[HSE06 hybrid DFT] Cd2SSe (R3m, no. 160): calculated largest gap near EF = 1.550 eV, calculated occupied-unoccupied gap = 1.550 eV
[r2SCAN meta-GGA] Pd4Hf3Mg (P4/mmm, no. 123), neutral N interstitial (N_i), 32 atoms per supercell: largest displacement magnitude among host-lattice atoms = 0.486 angstrom
[PET-OMAD-S (machine-learned potential)] V2Ta3Nb2C7 (R3m): bulk elastic modulus = 292 GPa
[HSE06 hybrid DFT] Zr5Ga3 (I4/mcm), (101) surface, 9.5 Å film: calculated VBM–CBM gap = 0.00 eV [lab value: bulk Zr5Ga3 (phase not stated): band gap 0 eV (a metal, no gap)]
[r2SCAN meta-GGA] Pt4La2GeSi3 (P-4m2, no. 115), neutral Si vacancy defect (Vac_Si) (5-fold site), 30 atoms per supercell: average nearest-neighbor outward relaxation at the defect site = 0.210 angstrom, largest displacement magnitude among host-lattice atoms = 0.218 angstrom
[TM] AgIn (P6/mmm), neutral Ag-on-In antisite (site 1 of 2), 36-atom cell: D(E) averaged from about 0.4 eV below to about 0.4 eV above EF = 0.361 states/eV per atom
[rVV10] MoMgO4 (C2/c, no. 15): Voigt–Reuss–Hill shear modulus = 40.70 GPa, aggregate Young's modulus Y (VRH) = 99.32 GPa, ν_VRH = 0.220
[r2SCAN+D3(BJ)] Sn4HfS6Se4 (P3m1, no. 156), neutral Se vacancy defect (Vac_Se) (site 3 of 4), supercell size: 45 atoms, reference: pure elements: energy of formation = 1.61 eV
[rev-vdW-DF2] Ta3GeSi5 (C2), (001) surface, 19.8 Å film (remark: doubtful: it includes the strain energy of another functional's geometry): surface energy γ = 2.62 J/m²
[SOGGA] Ca3PdIn3Ge2 (P31m), neutral Ge vacancy, 27-atom cell, from the pure elements (remark: doubtful: it includes the strain energy of another functional's geometry): energy of formation = 1.28 eV
[r2SCAN meta-GGA] MgCd4Zn3O8 (P3m1), neutral Zn vacancy (site 1 of 3), 48-atom cell, from the pure elements: energy of formation = 5.88 eV
[DFT (PBEsol)] TaO2 (I41/a), (110) surface, 6.8 Å film: IP = 4.29 eV
[SG4] Ga3AlMg2O8 (R-3m, no. 166): bulk elastic modulus = 180 GPa
[SG4] BaTeS3 (001) (Pnma, no. 62), 16.5 Å thick layer: IP = 4.74 eV
[DFT (PBEsol)] Ti3Al2 (C2/m): net magnetization = 0.16 μB per atom
[DFT-LDA] SnGe4S2Te3 (Cm, no. 8), neutral S on the Ge site (S_Ge) (site 1 of 4), supercell size: 30 atoms, reference: pure elements: energy of formation = 1.01 eV
[DFT (PBEsol)] Y4N2S2Se (C2/m), (010) surface, 3.8 Å film: calculated direct gap Eg,dir = 2.287 eV
[vdW-DF-C09] Sn4NiIr (101) (P4/mmm, no. 123), 3.6 Å thick layer: work function = 4.12 eV
[SCAN+rVV10] SnSi6C4Ge3 (Cm): D(E) averaged from about 0.4 eV below to about 0.4 eV above EF = 0.133 states/eV per atom
[HSE06 hybrid DFT] ZnCd2MgTe4 (Cm, no. 8): harmonic average of the effective mass of holes over crystal directions = 0.309 mₑ
[HSE06 hybrid DFT] Ag5Al, (10-10) film, about 9 Å thick ({11-20} on the underlying hexagonal axes), with Au for the outermost Ag: D(E) averaged from about 0.2 eV below to about 0.2 eV above EF = 0.224 states/eV per atom
[HSE06 hybrid DFT] NiPtGe2 (010) (P21/m, no. 11), 3.6 Å thick layer (remark: doubtful): D(E) averaged from about 0.2 eV below to about 0.2 eV above EF = 0.281 states/eV per atom
[HISS+SOC] chalcopyrite CdSiP2 (110), 6.0 Å thick layer: IP = 6.03 eV
[HLE17] AlGaScN3 (Cmc21, no. 36), Mg dopant on a Sc site (Mg_Sc), 1 out of 4: total spin magnetic moment of the cell = 1.004 Bohr magnetons, maximum local spin moment = 0.294 Bohr magnetons